DFT results

Si dangling bond (backed by one Ge, one O and one Si) with added O near the interface of HfO2/SiO2 on Si0.75Ge0.25(001) strained to Si, 0.6 Å inside Si0.75Ge0.25 from interface 1, the top Si0.75Ge0.25 (001) surface capped by SiO2 by HSE06 (remark: one site in one model; shallow levels aren't counted; a lower structure may be missing; the passivant also bonds to other atoms; the defect moves or rebonds away from this site) => stable charge with the Fermi level at the VBM of Si0.75Ge0.25 1 e, stable charge with the Fermi level at the CBM of Si0.75Ge0.25 -1 e
H_i near the pseudomorphic Si0.75Ge0.25/Si(001) interface, distance from interface 1 4.1 Å into Si0.75Ge0.25, charge +1 structure bonded to 1 Ge + 1 Si, charge -1 structure bonded to 1 Si by r2SCAN (remark: one site in one model; shallow levels aren't counted) => stable charge with the Fermi level at the VBM of Si0.75Ge0.25 1 e, stable charge with the Fermi level at the CBM of Si0.75Ge0.25 -1 e
interstitial H near the interface of SiO2 on Si0.75Ge0.25(001) strained to Si, 5.4 Å into the amorphous SiO2 from interface 1, bonded to 1 O at charge +1, bonded to 1 Si at charge -1 by HISS (remark: one site in one model; shallow levels aren't counted; its depth differs with its charge) => stable charge with the Fermi level at the VBM of Si0.75Ge0.25 1 e, stable charge with the Fermi level at the CBM of Si0.75Ge0.25 -1 e